Calculations on Sr2P2S6 [P21/c] (element: P) with r²SCAN-L yield a change of ³¹P's mean shielding with volume of -1.62 ppm per % and a greatest NMR chemical shielding span of phosphorus-31 of 33 ppm.
With vdW-DF-cx, we obtain for BiInSeS2 [Pnma] a D_calc of 6.37 g/cm3 and an energy relative to competing phases of 8 meV per atom.
Calculations on a (131)-oriented surface of Tl2Mn3Te6 [C2/m] with r²SCAN yield a surface energy of 0.24 J/m^2.
Calculations on Cu2AlBS4 [I-4] with HSE yield a calculated minimum direct band gap of 2.98 eV.